Calculated properties

Crystal & Symmetry & Method & Result \\
\hline
LaHg2 & P6/mmm & DFT (r2SCAN) & La magnetic moment 0.12 μB \\
Na2Ca3CeSe6 & C2/m & r2SCAN+rVV10 & calculated electronic band gap 1.0 eV \\
Ca3Mg2Cu2P4 & P-3m1 & DFT (r2SCAN) & K$_0$ 71 GPa \\
La$_5$In$_2$Si$_2$ & Cmce & DFT (r2SCAN) & PDOS(E$_F$) of lanthanum 5d orbitals per eV per atom of La 1.07; PDOS(E$_F$) of lanthanum 4f orbitals per eV per atom of La 0.10; PDOS(E$_F$) of indium 5s orbitals per eV per atom of In 0.037; PDOS(E$_F$) of indium 5p orbitals per eV per atom of In 0.71; PDOS(E$_F$) of silicon 3p orbitals per eV per atom of Si 0.17 \\
CoRh$_3$ & P6$_3$/mmc & DFT (r2SCAN) & formation energy 0.0 eV atom⁻¹ \\
Y$_2$Co$_{17}$H$_3$ & R$\bar{3}$m & DFT (r2SCAN) & net spin moment 1.3 μ_B/atom \\
SrNiRhSb2 & P4/nmm & DFT (r2SCAN) & DOS at E$_F$ 0.54 per eV per atom \\
Sr$_2$MgWN$_4$ & Pmmn & DFT (r2SCAN) & ⟨q$_{Bader}$⟩(Sr) 1.51 e; ⟨q$_{Bader}$⟩(Mg) 1.69 e; ⟨q$_{Bader}$⟩(W) 2.33 e; ⟨q$_{Bader}$⟩(N) -1.76 e \\
ScNiAuIn & F$\bar{4}$3m & DFT (r2SCAN) & PDOS(E$_F$) of scandium 3d orbitals per eV per atom of Sc 0.71; PDOS(E$_F$) of nickel 3d orbitals per eV per atom of Ni 0.69; PDOS(E$_F$) of gold 5d orbitals per eV per atom of Au 0.11; PDOS(E$_F$) of indium 5s orbitals per eV per atom of In 0.039; PDOS(E$_F$) of indium 5p orbitals per eV per atom of In 0.42 \\
AcCuZnP$_2$ & P3m1 & r2SCAN shifted to the HSE06 gap & refractive index in the long-wavelength limit 3.66; high-frequency dielectric constant 13.4; real refractive index (589 nm) 4.40; long-wavelength Δn 0.139; birefringence at 589 nm 0.196; threshold energy for direct absorption of 1 per micrometer 1.45 eV \\
Bi$_2$MgPdO$_6$ & P2$_1$/c & DFT (r2SCAN) & conduction-band density-of-states effective mass 1.7 m_e; conduction band effective density of states N$_c$ at room temperature 5.4e+19 cm⁻³; spacing of the two lowest CBs 0.00 eV; effective mass of holes 2.5 m_e; density of states effective mass of holes 4.3 m_e; valence band effective density of states N$_v$ at room temperature 2.2e+20 cm⁻³ \\
RbTl2UCl8 & P2/m & r2SCAN+rVV10 & m* of holes at 3° from the c-axis 3.7 m_e; b-axis hole mass m$_h$,b 15 m_e; hole effective mass at 3° from the normal to the bc plane 28 m_e \\